Within phonons at Γ and the response to a field (r²SCAN+rVV10), rhombohedral Cs2NaNi3RhTe6 (space group R-3m, rhombohedral) (temperature: 300, bands: hse06, carriers: holes, doping: 19) is found to have a static relative permittivity supplied to AMSET of 15.3 and an effective polar phonon energy of 11 meV.
Cu2BeGeTe4 (space group I-4) was studied in phonons at Γ and the response to a field (r²SCAN+rVV10), where its static relative permittivity supplied to AMSET equals 15.2 and its effective polar phonon energy equals 26 meV.
orthorhombic CdAs (space group Pbca, orthorhombic) (temperature: 900, bands: hse06, carriers: electrons, doping: 19) was studied in phonons at Γ and the response to a field (r²SCAN+rVV10), where its static relative permittivity supplied to AMSET equals 27.5 and its effective polar phonon energy equals 13 meV.
Within phonons at Γ and the response to a field (r²SCAN), AgAu2Ge2Si3P6 (space group I-42m) (temperature: 900, bands: hse06, carriers: holes, doping: 19) is found to have a static relative permittivity supplied to AMSET of 22.2 and an effective polar phonon energy of 12 meV.
Within phonons at Γ and the response to a field (r²SCAN), schafarzikite-type ZnSb2O4 (temperature: 900, bands: hse06, carriers: electrons, doping: 19) is found to have a static relative permittivity supplied to AMSET of 10.8 and an effective polar phonon energy of 45 meV.
rhombohedral YAgTe2 (space group R3m, rhombohedral) (temperature: 900, bands: hse06, carriers: holes, doping: 19) was studied in phonons at Γ and the response to a field (r²SCAN), where its static relative permittivity supplied to AMSET equals 14.7 and its effective polar phonon energy equals 21 meV.
Within phonons at Γ and the response to a field (r²SCAN), monoclinic ordered In0.25Ga0.75N (space group Cm, monoclinic) is found to have a static relative permittivity supplied to AMSET of 10.9 and an effective polar phonon energy of 83 meV.
rhombohedral Ba2SrNi3O9 (space group R-3c, rhombohedral) (temperature: 600, bands: hse06, carriers: electrons, doping: 19) was studied in phonons at Γ and the response to a field (r²SCAN+U+rVV10), where its static relative permittivity supplied to AMSET equals 22.2 and its effective polar phonon energy equals 40 meV.
Within phonons at Γ and the response to a field (r²SCAN), tetragonal AgCu2PSe4 (space group I-42m, tetragonal) (temperature: 600, bands: hse06, carriers: holes, doping: 19) is found to have a static relative permittivity supplied to AMSET of 13.3 and an effective polar phonon energy of 21 meV.
PbCu2O2 (space group C2/c) (temperature: 600, bands: hse06, carriers: holes, doping: 19) was studied in phonons at Γ and the response to a field (r²SCAN+U), where its static relative permittivity supplied to AMSET equals 13.9 and its effective polar phonon energy equals 28 meV.
Within phonons at Γ and the response to a field (r²SCAN+rVV10), monoclinic AsTe2 (space group P21/c, monoclinic) (temperature: 900, bands: hse06, carriers: electrons, doping: 19) is found to have a static relative permittivity supplied to AMSET of 25.2 and an effective polar phonon energy of 9 meV.
Within phonons at Γ and the response to a field (r²SCAN), orthorhombic B2O3 (space group Pbca, orthorhombic) (temperature: 300, bands: hse06, carriers: electrons, doping: 19) is found to have a static relative permittivity supplied to AMSET of 7.4 and an effective polar phonon energy of 96 meV.
Within phonons at Γ and the response to a field (r²SCAN), cubic PaCoSn (space group F-43m, cubic) (temperature: 900, bands: hse06, carriers: holes, doping: 19) is found to have a static relative permittivity supplied to AMSET of 49.8 and an effective polar phonon energy of 20 meV.
rhombohedral Ca3La7Ce3N13 (space group R3, rhombohedral) (temperature: 600, bands: hse06, carriers: electrons, doping: 19) was studied in phonons at Γ and the response to a field (r²SCAN), where its static relative permittivity supplied to AMSET equals 116.4 and its effective polar phonon energy equals 59 meV.
Ba3MgTe2S3 (space group P21) was studied in phonons at Γ and the response to a field (r²SCAN+rVV10), where its static relative permittivity supplied to AMSET equals 17.2 and its effective polar phonon energy equals 20 meV.
Within phonons at Γ and the response to a field (r²SCAN), monoclinic RuP4 (temperature: 600, bands: hse06, carriers: holes, doping: 19) is found to have a static relative permittivity supplied to AMSET of 19.7 and an effective polar phonon energy of 36 meV.
kesterite-type Cu2ZnSiTe4 (temperature: 900, bands: hse06, carriers: holes, doping: 19) was studied in phonons at Γ and the response to a field (r²SCAN), where its static relative permittivity supplied to AMSET equals 12.5 and its effective polar phonon energy equals 25 meV.
rhombohedral KBiTeSe (space group R3m, rhombohedral) (temperature: 900, bands: hse06, carriers: holes, doping: 19) was studied in phonons at Γ and the response to a field (r²SCAN+rVV10), where its static relative permittivity supplied to AMSET equals 34.2 and its effective polar phonon energy equals 19 meV.
Within phonons at Γ and the response to a field (r²SCAN), tetragonal NaPb4LaSe6 (space group I41/amd, tetragonal) (temperature: 600, bands: hse06, carriers: holes, doping: 19) is found to have a static relative permittivity supplied to AMSET of 77.1 and an effective polar phonon energy of 18 meV.
Within phonons at Γ and the response to a field (r²SCAN), hexagonal LaP (space group P63/mmc, hexagonal) (temperature: 900, bands: hse06, carriers: electrons, doping: 19) is found to have a static relative permittivity supplied to AMSET of 49.9 and an effective polar phonon energy of 34 meV.
Within phonons at Γ and the response to a field (r²SCAN), orthorhombic KBaBiUO7 (space group Imma, orthorhombic) (temperature: 900, bands: hse06, carriers: electrons, doping: 19) is found to have a static relative permittivity supplied to AMSET of 15.3 and an effective polar phonon energy of 44 meV.
Within phonons at Γ and the response to a field (r²SCAN+rVV10), monoclinic ordered SiTe0.5S0.5 (space group P21, monoclinic) (temperature: 900, bands: hse06, carriers: holes, doping: 19) is found to have a static relative permittivity supplied to AMSET of 11.2 and an effective polar phonon energy of 18 meV.
Within phonons at Γ and the response to a field (r²SCAN), monoclinic CdZn2Te3 (space group Cc, monoclinic) (temperature: 600, bands: hse06, carriers: holes, doping: 19) is found to have a static relative permittivity supplied to AMSET of 10.7 and an effective polar phonon energy of 23 meV.
tetragonal Mg3Bi2 (space group I-42d, tetragonal) (temperature: 600, bands: hse06, carriers: holes, doping: 19) was studied in phonons at Γ and the response to a field (r²SCAN), where its static relative permittivity supplied to AMSET equals 15.7 and its effective polar phonon energy equals 27 meV.